Ru-Ga-Al compound Ru3Ga2Al, slab cut parallel to the (010) plane, slab thickness ca. 13 Å, Miller indices {110} in the underlying cubic lattice, Ge substitution at the outermost Ga positions / DFT-PBEsol / mean nearest-neighbor separation 2.573 angstrom / geometric thickness (center to center of the outermost atoms) 10.53 angstrom / minimum distance d_min from a substitution site to any atom in the rest of the slab 2.569 angstrom
Mn-Cu-Al compound MnCu3Al4 [P4/mmm], (110) face, slab thickness = 10.3 Å / DFT-r2SCAN / mean nearest-neighbor separation 2.544 angstrom / separation of the film's two opposite outermost atomic planes 8.399 angstrom / minimum nearest-neighbour distance 2.489 angstrom
Y6ZnSe5 (yttrium zinc selenide) [C2/m], (010) face, slab thickness = 6.1 Å / DFT-r2SCAN / mean nearest-neighbor separation 2.806 angstrom / separation of the film's two opposite outermost atomic planes 4.227 angstrom / minimum nearest-neighbour distance 2.711 angstrom
MgMnGe (magnesium manganese germanide) [P4/nmm], (100) face, slab thickness = 9.6 Å / DFT-PBEsol / mean nearest-neighbor separation 2.530 angstrom / separation of the film's two opposite outermost atomic planes 7.921 angstrom / minimum nearest-neighbour distance 2.395 angstrom
cubic CaZrF6 [Fm-3m], (001) face, slab thickness = 8.5 Å / DFT-HSE06 / mean nearest-neighbor separation 2.026 angstrom / separation of the film's two opposite outermost atomic planes 8.494 angstrom / minimum nearest-neighbour distance 1.904 angstrom
CaB2C2 [I4/mcm], (100) face, slab thickness = 8.0 Å / DFT-HSE06 / mean nearest-neighbor separation 1.687 angstrom / separation of the film's two opposite outermost atomic planes 6.954 angstrom / minimum nearest-neighbour distance 1.409 angstrom
Cs2Pd3S4 (cesium palladium sulfide) [Fmmm], (110) face, slab thickness = 10.8 Å / DFT-r2SCAN / mean nearest-neighbor separation 2.573 angstrom / minimum nearest-neighbour distance 2.283 angstrom
Ni-Cu compound NiCu3 [I4/mmm], (100) face, slab thickness = 7.1 Å / DFT-r2SCAN / mean nearest-neighbor separation 2.448 angstrom / separation of the film's two opposite outermost atomic planes 5.378 angstrom / minimum nearest-neighbour distance 2.420 angstrom